bare Mo(110), B atom (in B2H5; bonded to 4 H and B) of the adsorbed product of the step B2H6 → H* + B2H5* (B2H6 dissociates at its B-H bond), coverage 0.89 per nm² | PBEsol ΔSCF on r2SCAN+rVV10 geometries (remark: not checked against measurements; the product may have lower forms) | EB(B 1s) + Φ(adsorbate-free surface) − EB(B 1s, B bonded to 4 H and B in B2H6 gas): -3.55 eV
h-BN, defect pair of a boron-on-nitrogen antisite defect and oxygen incorporated on the nitrogen sublattice (B(N)–O(N)), at the measured lattice, charge -1, atom: B with 4 B at 1.54 to 1.94 Å, part of the defect | HSE06 ΔSCF on r2SCAN geometries (remark: such values missed their lab check, which had only other elements) | binding-energy shift of the B 1s photoemission peak from its position in the defect-free material: -7.59 eV
clean (001)-oriented C54 TiSi2 surface, B atom (bonded to 3 H, and to Si and 2 Ti of the surface) of intact adsorbed BH3, at a coverage of 0.64/nm² | r2SCAN ΔSCF on r2SCAN+rVV10 geometries (remark: not checked against measurements; the thin slab distorts; the surface is metastable, as it has a lower form; a bond of the surface opens) | XPS chemical shift of B 1s vs. B bonded to 3 H in BH3(g) (adsorbate-free surface work function added): -6.05 eV | boron 1s chemical shift (initial-state part, relative to boron bonded to 3 H in BH3 vapour, after adding the work function of the surface without adsorbates): -1.38 eV | final-state (FS) term of the B 1s CLS (ref. B bound to 3 H in BH3 gas, adsorbate-free surface WF added): -4.67 eV
Ge, defect pair of a substitutional boron atom and a substitutional antimony atom (B(Ge)–Sb(Ge)), at the measured lattice, charge 0, atom: B with 3 Ge at 2.14 Å and 1 Sb at 2.33 Å, part of the defect | PBEsol ΔSCF on r2SCAN geometries (remark: such values missed their lab check, which had only other elements; one k-point can split like atoms by about 0.3 eV) | ΔEB(B 1s) relative to B_Ge (q = -1): 0.41 eV
clean AlN(10-10) surface, B atom (in B2H6; bonded to 3 H, and to N of the surface) of reacted B2H6 (rearranged), at a coverage of 1.08/nm² | HSE06 ΔSCF on r2SCAN+rVV10 geometries (remark: not checked against measurements; other products may be lower) | B 1s core-electron binding energy shift (ΔCEBE) relative to B bound to 4 H and B in an isolated B2H6 molecule: -1.90 eV
4H-SiC, defect pair of boron incorporated on the carbon sublattice and a silicon-on-carbon antisite defect (B(C)–Si(C)), 4H polytype, charge +1, on the C site with 4 Si at 1.89 Å, atom: B with 4 Si at 1.92 to 2.12 Å, part of the defect | HSE06 ΔSCF on r2SCAN geometries (remark: such values missed their lab check, which had only other elements; less sure, as charge may have moved towards the hole) | ΔEB(B 1s) relative to B_Si (q = -1): -1.33 eV
Si(111), with one H on each top Si atom, B atom (bonded to 4 H, and to Si of the surface) of intact adsorbed BH3, coverage 0.87 per nm² | r2SCAN ΔSCF on r2SCAN+rVV10 geometries (remark: not checked against measurements) | B 1s chemical shift referenced to the boron atom bonded to 3 H in the free BH3 molecule: -4.90 eV | initial-state contribution to the B 1s core-level shift relative to B bonded to 3 H in gas-phase BH3: -1.28 eV | screening term in ΔEB(B 1s) relative to B bound to 3 H in BH3(g): -3.62 eV
CoSi2(111) (bare, Si-Co-Si termination), B atom (bonded to 3 H, and to Si and Co of the surface) of intact adsorbed BH3, at a coverage of 0.91/nm² | PBEsol ΔSCF on r2SCAN+rVV10 geometries (remark: not checked against measurements) | XPS chemical shift of B 1s vs. B bonded to 3 H in BH3(g) (adsorbate-free surface work function added): -5.45 eV
wurtzite BeO, boron incorporated on the beryllium sublattice (B(Be)), charge -3, atom: B with 1 O at 1.38 Å and 4 Be at 1.77 to 2.06 Å, part of the defect | r2SCAN ΔSCF (remark: such values missed their lab check, which had only other elements) | ΔEB(B 1s) relative to B_Be (q = +1): -8.37 eV | initial-state B 1s binding-energy shift with respect to the B_Be defect with charge +1: -7.31 eV | core-hole screening contribution to the B 1s binding-energy shift with respect to substitutional B_Be with charge +1: -1.06 eV